{"formula": "trigonal SrMgAl3Si", "sg": "P3m1", "xc": "PET-MAD-S 1.6 (machine-learned potential)", "formation energy from the elements [eV per atom]": -0.2}
{"formula": "monoclinic Ta6C5", "sg": "C2/m", "xc": "r²SCAN", "formation energy from the elements [eV per atom]": -0.8}
{"formula": "orthorhombic CuNi2In", "sg": "Cmcm", "xc": "TM", "remark": "doubtful: it includes the strain energy of another functional's geometry", "formation energy from the elements [eV per atom]": -0.1}
{"formula": "tetragonal PtZn3", "sg": "I4/mmm", "xc": "MACE-MPA-0 (machine-learned potential)", "formation energy from the elements [eV per atom]": -0.4}